Compound  Symmetry  Functional  Remark  Excess enthalpy over a mechanical mixture of P4mm TaVSi2As2 and P4mm TaVSi2P2 [meV per atom]
ordered TaVSi2As1.5P0.5  I4mm  r²SCAN+SOC  doubtful: it includes the strain energy of another functional's geometry  16.34
TaVSi2AsP  P4mm  AM05  doubtful: it includes the strain energy of another functional's geometry  29.16